{"compound": "W3Ta2Sb2", "space_group": "No. 139", "system": "spin-orbit: if heavy", "method": "the Boltzmann equation for a metal (r2SCAN, scaled by Ziman's formula, with PBEsol's spin-orbit correction)", "ρ_ph(77 K) from Ziman's formula (r2SCAN, with any SOC correction) [μΩ-cm]": 9.70}
{"compound": "CuPtMg2", "space_group": "No. 225", "system": "spin-orbit: if heavy", "method": "the Boltzmann equation for a metal (r2SCAN, scaled by Ziman's formula, with PBEsol's spin-orbit correction)", "ρ_ph(77 K) from Ziman's formula (r2SCAN, with any SOC correction) [μΩ-cm]": 1.34}